Simulation summary

crystal & space group & system & theory & result \\
\hline
Au2Ag & Fddd & In substituting for Ag, 1 in 8 & PBEsol & ΔE$_{sub}$ -0.5 eV \\
Co4Ni5Pt & Amm2 & - & r²SCAN & Poisson's ratio from the Hill-averaged bulk and shear moduli 0.323; longitudinal wave velocity of the polycrystalline aggregate 5.629 km/s; transverse elastic wave velocity in the polycrystal 2.876 km/s; Debye temperature Θ$_{D}$ from the average sound velocity 429.3 K \\